According to r2SCAN, LiCoAs [P4/nmm, no. 129] has a largest sphere-integrated spin magnetic moment of 0.85 μ_B.
At the r2SCAN level, CaMnCuGe2 [I-4m2, no. 119] shows a largest sphere-integrated spin magnetic moment of 3.69 μ_B.
According to r2SCAN, MgVZn6 [P4/mmm, no. 123] has a largest sphere-integrated spin magnetic moment of 2.08 μ_B.
At the r2SCAN level, V5Ge3 [I4/mcm] shows a largest sphere-integrated spin magnetic moment of 1.05 μ_B, an average spin splitting in the highest 1 eV of occupied states of 0.011 eV, a mean spin-splitting energy over the first 1 eV of the unoccupied bands of 0.014 eV, a highest degree of spin polarisation of an electric current of 0.0 % and a stabilization energy of the best altermagnetic state over the best competing magnetic state of 20 meV per magnetic atom.
At the r²SCAN+U+rVV10 level, Rb2MnSnCl6 [Fm-3m, no. 225] shows a largest sphere-integrated spin magnetic moment of 4.44 μ_B.
At the r2SCAN level, Ca3NiPd8 [R-3m, no. 166] shows a largest sphere-integrated spin magnetic moment of 0.90 μ_B.
According to r2SCAN, HfZr3Co2 [Fmm2, no. 42] has a largest sphere-integrated spin magnetic moment of 0.83 μ_B and a stabilization energy of the best altermagnetic state over the best competing magnetic state of -25 meV per magnetic atom.
At the r²SCAN+U level, Na3MnCr3O8 [R-3m] shows a largest sphere-integrated spin magnetic moment of 2.71 μ_B.
According to r2SCAN, Nb3Mn8Rh [P3m1, no. 156] has a largest sphere-integrated spin magnetic moment of 3.12 μ_B.
According to r²SCAN+U, Cu2FeOCl2 [Cmc2_1, no. 36] has a largest sphere-integrated spin magnetic moment of 3.17 μ_B, an average spin splitting in the highest 1 eV of occupied states of 0.019 eV, a mean spin-splitting energy over the first 1 eV of the unoccupied bands of 0.058 eV and a stabilization energy of the best altermagnetic state over the best competing magnetic state of -0.1 meV per magnetic atom.
According to r²SCAN+rVV10, Ru2Re(NH3)10Cl10 [C2/m, no. 12] has a largest sphere-integrated spin magnetic moment of 1.80 μ_B.
According to r²SCAN+U, manganese metavanadate [P-31m, no. 162] has a largest sphere-integrated spin magnetic moment of 4.06 μ_B.
According to r2SCAN, BaReO4 [I41/a] has a largest sphere-integrated spin magnetic moment of 0.31 μ_B.
According to r2SCAN, FeIr [R-3m, no. 166] has a largest sphere-integrated spin magnetic moment of 3.06 μ_B.
According to r²SCAN+U, CuNiPt2O6 [Cmmm, no. 65] has a largest sphere-integrated spin magnetic moment of 0.69 μ_B.
At the r²SCAN+U+rVV10 level, K2AgFeCl6 [P2_1/c, no. 14] shows a largest sphere-integrated spin magnetic moment of 4.02 μ_B, an average spin splitting in the highest 1 eV of occupied states of 0.015 eV, a mean spin-splitting energy over the first 1 eV of the unoccupied bands of 0.005 eV and a stabilization energy of the best altermagnetic state over the best competing magnetic state of 0.4 meV per magnetic atom.